Calculated properties

[r2SCAN meta-GGA] Sn₂InPtBa [Imm2, orthorhombic]: nearest-neighbour bond length d(Pt–Sn) = 2.64 angstrom, nearest-neighbour bond length d(Pt–In) = 2.72 angstrom, nearest-neighbour bond length d(Ba–Sn) = 3.58 angstrom
[r2SCAN meta-GGA] SnSrF₆ [R3̄m, rhombohedral]: nearest-neighbour bond length d(Sn–F) = 1.97 angstrom, nearest-neighbour bond length d(Sr–F) = 2.66 angstrom
[r²SCAN+U] AcMoO3 [Imma]: nearest-neighbour bond length d(Mo–O) = 2.11 angstrom, nearest-neighbour bond length d(Ac–O) = 2.49 angstrom
[r2SCAN meta-GGA] ordered Ba₀.₅Ca₀.₅Zn [P4/mmm, tetragonal]: shortest Zn–Zn distance = 3.00 angstrom, nearest-neighbour bond length d(Ca–Zn) = 3.14 angstrom, nearest-neighbour bond length d(Ba–Zn) = 3.59 angstrom